DFT results

Task: estimate the r2SCAN shifted to the HSE06 gap+SOC result for Bi$_{2}$InTaO$_{7}$ in Imma, No. 74.
Answer: static index of refraction (electronic only) 2.44, optical permittivity ε$_{opt}$ 5.97, n(589 nm) 2.59, zero-frequency electronic birefringence Δn(0) 0.044, birefringence at a wavelength of 589 nm 0.066 and Abbe coefficient 12

Q: What does DFT-HSE06 give for ordered Na$_{0.8}$Li$_{0.2}$Cl in C2/m, No. 12?
A: The calculated E$_{g}$ (direct) is 6.69 eV and the calculated SOC-corrected band gap is 6.65 eV.

Q: What does r2SCAN+rVV10 give for ordered TlI$_{0.25}$Cl$_{0.75}$ in Cmmm, No. 65?
A: The n(Tl 6s) per atom summed over filled states is 1.9, the VBM-referenced center of mass of the occupied Tl 6s partial DOS is -3.96 eV, the n(Tl 6p) per atom summed over filled states is 0.8, the n(I 5p) per atom summed over filled states is 5.2, the VBM-referenced center of mass of the occupied I 5p partial DOS is -1.78 eV and the n(Cl 3p) per atom summed over filled states is 5.4.

Task: estimate the r2SCAN shifted to the HSE06 gap result for Ge(PO$_{4}$)F in Pnma, No. 62.
Answer: photon energy hν at the 1 per micron onset of direct absorption 6.46 eV, calculated onset–gap separation (E$_{onset}$ − E$_{gap}$) 0.99 eV, photon energy hν at the 10 per micron onset of direct absorption 7.34 eV, optical absorption coefficient for vertical transitions at a wavelength of 589 nm 0.00 per μm and photovoltaic efficiency limit of a 0.5 μm film from direct optical transitions 0.0 %

Q: What does r2SCAN+U+rVV10 give for VCl2F in C2/m?
A: The mean Bader atomic volume of vanadium is 8.7 Å^3, the mean Bader atomic volume of chlorine is 27.9 Å^3 and the mean Bader atomic volume of fluorine is 13.4 Å^3.

Task: estimate the DFT-r2SCAN result for IrPdSb in P2$_{1}$/m, No. 11.
Answer: calculated SOC-corrected band gap 0.00 eV

Q: What does DFT-r2SCAN give for Ca2Rh4InGa3 in P-4m2?
A: The real part of the dielectric function at 633 nm is -7.6 and the imaginary permittivity ε″ at 633 nm is 17.

Task: estimate the r2SCAN+rVV10 result for ordered Sr$_{0.5}$Ca$_{0.5}$S in P4/nmm, No. 129.
Answer: average Bader charge of Sr 1.51 e, average Bader charge of Ca 1.53 e and average Bader charge of S -1.52 e

Q: What does DFT-r2SCAN give for Pt5Ge in C2/m?
A: The density of states at the Fermi energy is 0.70 per eV per atom.

Task: estimate the DFT-r2SCAN result for K$_{2}$Mn$_{3}$S$_{4}$ in P2/c, No. 13.
Answer: single-crystal elastic constant C46 -5.9 GPa

Task: estimate the DFT-r2SCAN result for Ag$_{2}$AuSiS$_{4}$ in I-42m, No. 121.
Answer: magnitude of the S quadrupole coupling constant 13.5 MHz and highest ν$_{NQR}$(S) 7.59 MHz

Q: What does DFT-r2SCAN give for Ti2RhAl3 in P63/mmc?
A: The μ$_{0M}$ is 0.32 T and the spin polarization at E$_{F}$ is 24 %.